Relaxed structures from a DFT study of the gas-phase ligand exchange Pt(CH3)3Cp + Al(CH3)3 → Pt(CH3)4 + Al(CH3)2Cp

They can include metastable forms and fragments. Learned potentials proposed many of the starting structures.

The products' complex (1 Al, 11 C, 23 H and 1 Pt atoms, singlet), relaxed in ωB97X-D3(BJ):
36
pbc="F F F"
Pt 0.477 0.428 -0.729
C -0.316 2.125 -1.587
H 0.359 2.986 -1.478
H -1.273 2.37 -1.102
H -0.498 1.966 -2.661
C 0.71 -0.296 -2.617
H -0.276 -0.546 -3.034
H 1.193 0.448 -3.264
H 1.333 -1.2 -2.584
C 2.3 1.349 -0.934
H 2.408 2.11 -0.142
H 3.133 0.635 -0.845
H 2.392 1.858 -1.904
C -1.494 1.706 1.813
H -2.319 2.391 1.609
C -0.136 1.9 1.388
H 0.264 2.802 0.927
C 0.617 0.794 1.799
H 1.704 0.718 1.802
C -0.289 -0.154 2.449
H 0.051 -0.851 3.223
C -1.581 0.503 2.482
H -2.486 0.073 2.918
Al -0.439 -1.331 0.76
C -1.664 -0.496 -0.687
H -2.41 -0.571 0.132
H -2.004 0.38 -1.245
H -1.792 -1.379 -1.335
C -1.124 -3.127 1.096
H -0.5 -3.671 1.825
H -2.149 -3.099 1.506
H -1.158 -3.737 0.178
C 1.493 -1.573 0.031
H 1.671 -1.952 1.062
H 1.359 -2.453 -0.618
H 2.444 -1.106 -0.234
